Calculated properties

Calculations on Na$_{2}$TiWN$_{4}$ (space group I$\bar{4}$) with HSE06 yield a C33 of 99.66 GPa, a C44 of 49.94 GPa, a Hill-averaged Poisson ratio of 0.272, an aggregate compressional wave velocity V$_{P}$ of 5.191 km/s, a v$_{t}$ (polycrystal) of 2.904 km/s and a Debye temperature from elastic constants of 392.4 K.
Calculations on TaPt$_{6}$Sn (space group P4/mmm) (in the TaPt$_{6}$Ga lattice) with r²SCAN yield a C33 of 404.3 GPa, a C44 of 98.21 GPa, a Hill-averaged Poisson ratio of 0.355, an aggregate compressional wave velocity V$_{P}$ of 4.659 km/s, a v$_{t}$ (polycrystal) of 2.208 km/s and a Debye temperature from elastic constants of 297.7 K.
Calculations on Pt2Cu7 (space group P-31m) with r²SCAN yield a C33 of 294.4 GPa, a C44 of 53.94 GPa, a Hill-averaged Poisson ratio of 0.353, an aggregate compressional wave velocity V$_{P}$ of 4.647 km/s, a v$_{t}$ (polycrystal) of 2.214 km/s and a Debye temperature from elastic constants of 319.2 K.
With r²SCAN, we obtain for Y$_{2}$RuPt$_{3}$Si$_{4}$ (space group P$\bar{4}$m2) a C33 of 261.7 GPa, a C44 of 79.21 GPa, a Hill-averaged Poisson ratio of 0.304, an aggregate compressional wave velocity V$_{P}$ of 5.391 km/s, a v$_{t}$ (polycrystal) of 2.858 km/s and a Debye temperature from elastic constants of 370.9 K.
Calculations on Au$_{7}$Ni (space group I4/mmm) with HSE06 yield a C33 of 168.9 GPa, a C44 of 38.21 GPa, a Hill-averaged Poisson ratio of 0.429, an aggregate compressional wave velocity V$_{P}$ of 3.180 km/s, a v$_{t}$ (polycrystal) of 1.123 km/s and a Debye temperature from elastic constants of 148.6 K.
With PBEsol, we obtain for IrCo$_{4}$Al$_{5}$ (space group P4/mmm) a C33 of 342.4 GPa, a C44 of 145.9 GPa, a Hill-averaged Poisson ratio of 0.252, an aggregate compressional wave velocity V$_{P}$ of 6.766 km/s, a v$_{t}$ (polycrystal) of 3.894 km/s and a Debye temperature from elastic constants of 566.9 K.
Calculations on MgLuNi$_{2}$P$_{2}$ (space group P$\bar{3}$m1) with r²SCAN yield a C33 of 118.3 GPa, a C44 of 33.58 GPa, a Hill-averaged Poisson ratio of 0.311, an aggregate compressional wave velocity V$_{P}$ of 5.109 km/s, a v$_{t}$ (polycrystal) of 2.674 km/s and a Debye temperature from elastic constants of 359.1 K.
With rev-vdW-DF2, we obtain for Ca$_{2}$PbI$_{6}$ (space group P$\bar{3}$1m) a C33 of 18.25 GPa, a C44 of 5.77 GPa and a Hill-averaged Poisson ratio of 0.274.
Calculations on Au$_{2}$AgSn$_{4}$ (space group R$\bar{3}$m) with PBEsol yield a C33 of 119.7 GPa, a C44 of 19.77 GPa, a Hill-averaged Poisson ratio of 0.406, an aggregate compressional wave velocity V$_{P}$ of 3.209 km/s, a v$_{t}$ (polycrystal) of 1.278 km/s and a Debye temperature from elastic constants of 150.5 K.
Calculations on CdGeTeO$_{6}$ (space group P312) with PBEsol yield a C33 of 146.0 GPa, a C44 of 39.07 GPa, a Hill-averaged Poisson ratio of 0.313, an aggregate compressional wave velocity V$_{P}$ of 5.735 km/s, a v$_{t}$ (polycrystal) of 2.992 km/s and a Debye temperature from elastic constants of 434.8 K.
Calculations on Zr$_{4}$WC$_{4}$ (space group I4/m) with PBEsol yield a C33 of 433.6 GPa, a C44 of 116.2 GPa, a Hill-averaged Poisson ratio of 0.225, an aggregate compressional wave velocity V$_{P}$ of 7.083 km/s, a v$_{t}$ (polycrystal) of 4.221 km/s and a Debye temperature from elastic constants of 586.7 K.
With PBEsol, we obtain for CaLaRh$_{4}$Ge$_{4}$ (space group P4/mmm) a C33 of 179.0 GPa, a C44 of 66.07 GPa, a Hill-averaged Poisson ratio of 0.274, an aggregate compressional wave velocity V$_{P}$ of 5.096 km/s, a v$_{t}$ (polycrystal) of 2.843 km/s and a Debye temperature from elastic constants of 360.4 K.
Calculations on LaSi$_{3}$ (space group Pm$\bar{3}$m) with LDA yield a C33 of 144.5 GPa, a C44 of 65.34 GPa, an ω$_{max}$(Γ) of the simulation cell of 272.5 1/cm, a Hill-averaged Poisson ratio of 0.234, an aggregate compressional wave velocity V$_{P}$ of 5.772 km/s and a v$_{t}$ (polycrystal) of 3.402 km/s.
With r²SCAN, we obtain for Li2CaMgI6 (space group R3) a C33 of 39.43 GPa, a C44 of 11.62 GPa, a Hill-averaged Poisson ratio of 0.284, an aggregate compressional wave velocity V$_{P}$ of 2.971 km/s, a v$_{t}$ (polycrystal) of 1.631 km/s and a Debye temperature from elastic constants of 167.1 K.
Calculations on MgSnH$_{6}$ (space group P312) with PBEsol yield a C33 of 75.15 GPa, a C44 of 29.70 GPa, a Hill-averaged Poisson ratio of 0.203, an aggregate compressional wave velocity V$_{P}$ of 4.564 km/s, a v$_{t}$ (polycrystal) of 2.785 km/s and a Debye temperature from elastic constants of 423.3 K.
With PBEsol, we obtain for Sr$_{2}$ZrTiN$_{4}$ (space group P4mm) a C33 of 176.4 GPa, a C44 of 53.36 GPa and a Hill-averaged Poisson ratio of 0.320.
Calculations on Cr$_{2}$GaC MAX phase with r²SCAN yield a C33 of 371.0 GPa, a C44 of 151.2 GPa, a Hill-averaged Poisson ratio of 0.229, an aggregate compressional wave velocity V$_{P}$ of 7.379 km/s, a v$_{t}$ (polycrystal) of 4.376 km/s and a Debye temperature from elastic constants of 651.0 K.
Calculations on Sc$_{3}$CoIn$_{3}$Ge$_{2}$ (space group P$\bar{6}$2m) with r²SCAN yield a C33 of 154.1 GPa, a C44 of 71.66 GPa, a Hill-averaged Poisson ratio of 0.242, an aggregate compressional wave velocity V$_{P}$ of 5.124 km/s, a v$_{t}$ (polycrystal) of 2.990 km/s and a Debye temperature from elastic constants of 368.7 K.
Calculations on HfAgGe$_{2}$ (space group P4/nmm) with HSE06 yield a C33 of 162.3 GPa, a C44 of 68.79 GPa, a Hill-averaged Poisson ratio of 0.269, an aggregate compressional wave velocity V$_{P}$ of 4.493 km/s, a v$_{t}$ (polycrystal) of 2.525 km/s and a Debye temperature from elastic constants of 320.4 K.
Calculations on K3TaSe4 (space group I-42m) with PBEsol yield a C33 of 18.57 GPa, a C44 of 0.80 GPa, a Hill-averaged Poisson ratio of 0.448, an aggregate compressional wave velocity V$_{P}$ of 2.379 km/s, a v$_{t}$ (polycrystal) of 0.729 km/s and a Debye temperature from elastic constants of 71.93 K.
With rev-vdW-DF2, we obtain for SrMgPF (space group P4/nmm) a C33 of 76.08 GPa, a C44 of 29.96 GPa, a Hill-averaged Poisson ratio of 0.247, an aggregate compressional wave velocity V$_{P}$ of 5.364 km/s, a v$_{t}$ (polycrystal) of 3.110 km/s and a Debye temperature from elastic constants of 380.5 K.
Calculations on KB$_{2}$SbO$_{6}$ (space group R$\bar{3}$) with optB88-vdW yield a C33 of 62.92 GPa, a C44 of 25.69 GPa, a Hill-averaged Poisson ratio of 0.266, an aggregate compressional wave velocity V$_{P}$ of 5.715 km/s, a v$_{t}$ (polycrystal) of 3.228 km/s and a Debye temperature from elastic constants of 457.1 K.
With LDA, we obtain for NbMnIn (space group P63/mmc) a C33 of 305.9 GPa, a C44 of 47.79 GPa, a maximum local spin moment of 2.493 μB, a magnetocrystalline anisotropy energy (positive for an easy axis) of -0.072 meV/atom, a MCA energy density (+ easy axis, − easy plane) of -0.726 MJ/m³ and an orbital magnetic moment of the most magnetic element of 0.044 μB.
With AM05, we obtain for RbLiHgTe$_{2}$ (space group I$\bar{4}$m2) (in the CsLiHgTe$_{2}$ lattice) a C33 of 26.78 GPa, a C44 of 4.96 GPa, a Hill-averaged Poisson ratio of 0.294, an aggregate compressional wave velocity V$_{P}$ of 2.195 km/s, a v$_{t}$ (polycrystal) of 1.185 km/s and a Debye temperature from elastic constants of 122.4 K.